First-principles data

## Ni2O6TeZn in Pnnm
r2SCAN+U results
mean Bader basin volume (Zn): 10.6 Å³
mean Bader basin volume (Ni): 8.9 Å³
mean Bader basin volume (Te): 8.6 Å³
mean Bader basin volume (O): 12.0 Å³

## intermetallic V2CrRu in P4/mmm
r²SCAN results
mean Bader basin volume (V): 10.3 Å³
mean Bader basin volume (Cr): 12.9 Å³
mean Bader basin volume (Ru): 18.9 Å³